Simulation summary

When Cs2KBiCl6 (Fm-3m) is calculated with r2SCAN+rVV10, the formation energy is -1.94 eV/atom.
When NbS2Cl2 (C2/c) is calculated with r2SCAN+rVV10, the formation energy is -1.28 eV/atom.
In the lab, K2HgI4 (phase not stated) shows a formation enthalpy of -775 kJ/mol. We ran HSE on K2HgI4 (P-4m2) and found that its formation energy is -1.06 eV/atom.
When MoOF4 (P21/c) is measured, the formation enthalpy is -1380 kJ/mol (298 K). We ran r2SCAN+D4 on MoOF4 (molybdenum oxide tetrafluoride) (I4) and found that its formation energy is -2.63 eV/atom.
We ran r2SCAN+D4 on Cu4SI2 (P-3m1) and found that its formation energy is -0.14 eV/atom.
When K2TeOF4 (Cmcm) is calculated with r2SCAN+rVV10, the formation energy is -2.48 eV/atom.
We ran optB88-vdW on PbGe2Se3 (Cmc21) and found that its formation energy is -0.34 eV/atom.
When AgAlSiTe4 (I-4) is calculated with r2SCAN+rVV10, the formation energy is -0.27 eV/atom.
When Li2Si5O11 (P21/c) is calculated with r2SCAN+rVV10, the formation energy is -2.93 eV/atom.
When ZrO2 (baddeleyite, P21/c) is measured, the formation enthalpy is -1100.6 kJ/mol, or -3.8023 eV/atom. When cubic zirconium oxide is calculated with r²SCAN, the formation energy is -3.69 eV/atom.
We ran r²SCAN on Pt5GaAs (P4/mmm) and found that its formation energy is -0.39 eV/atom.
When KNbN2 (I-42d) is calculated with r²SCAN, the formation energy is -1.00 eV/atom.